Calculated properties

Compound  Symmetry  Theory  Minimum optical phonon frequency ω_min at the Γ point (imaginary modes negative) [cm-1]
ordered Sn0.25Si0.75O2  No. 160  rigid-ion Morse (force field)  -170.1